Calculated properties

Calculations on the Hf$_{2}$Ta$_{3}$ (110) surface (C2/m, No. 12) (8.8 Å thin film) with MS2 yield a N(E) within ~0.2 eV of E$_{F}$ of 1.306 states/eV per atom.